| Formula | Space group | Case | Method | Remark | Result |
|---|---|---|---|---|---|
| KCaCO3F | P-6m2 | -2% biaxial strain in the (0001) plane | revTPSS | doubtful | directionally averaged hole effective mass (harmonic mean) 1.353 mₑ |
| manganese(II) titanate-II | - | (0001) in-plane biaxial strain of +1.5% | DFT (PBE) | doubtful | directionally averaged hole effective mass (harmonic mean) 4.765 mₑ |
| Cd3Ga2O8Sn | Cm | (100) in-plane biaxial strain of -1% | PBE+D3(BJ) | doubtful | directionally averaged hole effective mass (harmonic mean) 2.988 mₑ |
| InAlO3 | R3 | +1.5% biaxial strain in the (0001) plane | DFT-LDA | doubtful | directionally averaged hole effective mass (harmonic mean) 2.748 mₑ |
| Mg3Zn3S5Se | P3m1 | - | LAK | - | directionally averaged hole effective mass (harmonic mean) 0.524 mₑ |
| Ge5Si11 | Pm | (001) in-plane biaxial strain of +1% | r2SCAN meta-GGA | - | directionally averaged hole effective mass (harmonic mean) 0.185 mₑ; E(ε) − E(0) 2.720 meV/atom; average in-plane stress (tensile positive) 2.132 GPa |
| PtS4Sn | P2/m | - | r2SCAN+rVV10 | - | directionally averaged hole effective mass (harmonic mean) 0.860 mₑ |
| AlBNAs | P-6m2 | +1% biaxial strain in the (0001) plane, other dimensions held | DFT-LDA | doubtful | directionally averaged hole effective mass (harmonic mean) 0.223 mₑ |
| NaLiTaNbO6 | R3 | -2.4% biaxial strain in the (0001) plane, other dimensions held | DFT (PBE) | - | directionally averaged hole effective mass (harmonic mean) 2.551 mₑ; E(ε) − E(0) 12.03 meV/atom; average in-plane stress (tensile positive) -6.912 GPa |
| HfO6Pb2Ti | P4mm | - | DFT (PBEsol) | - | directionally averaged hole effective mass (harmonic mean) 0.537 mₑ |
| AlHf2O8V | I-4 | - | DFT (PBE) | - | directionally averaged hole effective mass (harmonic mean) 2.976 mₑ |
| β-silicon nitride | - | - | DFT (PBE) | - | directionally averaged hole effective mass (harmonic mean) 1.043 mₑ |